First-principles data

1. Ta3B2 in P4/mbm, dilute Y solute on Ta's site: r²SCAN (remark: with a chemical potential of -0.17 eV for the replaced atom) dissolution energy from the elemental solute 2.74 eV
2. hcp Ru in P63/mmc, dilute Ta solute: r²SCAN (remark: it replaces Ru) dissolution energy from the elemental solute -0.73 eV, dissolution energy at saturation 0.34 eV, solute-induced volume change 4.2 Å³ per solute atom, strongest solute–vacancy binding energy among neighboring sites 0.18 eV
3. orthorhombic NbRuP in Pnma, #62, dilute Zr solute: r²SCAN (remark: it replaces Nb; with a chemical potential of -1.52 eV for the replaced atom) dissolution energy from the elemental solute -2.39 eV
4. cubic ZrNiBi in F-43m, #216, dilute Mn solute: r²SCAN (remark: it replaces Bi; with a chemical potential of -0.38 eV for the replaced atom) dissolution energy from the elemental solute -1.12 eV
5. Ca3Ag8 in Im-3m, dilute Cu solute: r²SCAN (remark: it replaces Ag; with a chemical potential of -0.1 eV for the replaced atom) dissolution energy from the elemental solute 0.22 eV
6. hexagonal MnPtGa in P63/mmc, dilute Zr solute: r²SCAN (remark: it replaces Mn; with a chemical potential of -0.53 eV for the replaced atom) dissolution energy from the elemental solute -1.27 eV
7. rhombohedral Bi in R-3m, #166, dilute Ga solute: r2SCAN+rVV10 (remark: it replaces Bi) dissolution energy from the elemental solute 0.65 eV, dissolution energy at saturation 0.65 eV, solute-induced volume change -15.8 Å³ per solute atom
8. tetragonal TiTaN2 in P4/mmm, #123, dilute Cu solute: r²SCAN (remark: it replaces Ta; with a chemical potential of -1.56 eV for the replaced atom) dissolution energy from the elemental solute 0.32 eV
9. hexagonal Mo2Ga2C in P6_3/mmc, #194, dilute Cu solute: r²SCAN (remark: it replaces Ga; with a chemical potential of -0.18 eV for the replaced atom) dissolution energy from the elemental solute 1.20 eV
10. Ti2AlN MAX phase, dilute point defect C_{N}: r²SCAN (remark: with a chemical potential of -3.98 eV for the replaced atom) dissolution energy from the elemental solute -2.14 eV
11. Hf2Si in I4/mcm, dilute P solute: r²SCAN (remark: it replaces Si; with a chemical potential of -2.37 eV for the replaced atom) dissolution energy from the elemental solute -3.34 eV
12. orthorhombic Ru2Si in Pnma, #62, dilute Co solute: r²SCAN (remark: it replaces Ru; with a chemical potential of 0.0 eV for the replaced atom) dissolution energy from the elemental solute 0.36 eV
13. CuAu-I-type MnPt, dilute Co solute: r²SCAN (remark: it replaces Mn; with a chemical potential of -1.23 eV for the replaced atom) dissolution energy from the elemental solute 0.06 eV
14. rock salt TiN in Fm-3m, #225, dilute Pd solute: r²SCAN (remark: it replaces Ti; with a chemical potential of -2.86 eV for the replaced atom) dissolution energy from the elemental solute 3.41 eV
15. hexagonal LuNi4B in P6/mmm, #191, dilute Al solute: r²SCAN (remark: it replaces Ni; with a chemical potential of -0.3 eV for the replaced atom) dissolution energy from the elemental solute -1.36 eV
16. Pd7Se2 in P21/c, dilute Si solute: r²SCAN (remark: it replaces Se; with a chemical potential of -0.8 eV for the replaced atom) dissolution energy from the elemental solute -2.37 eV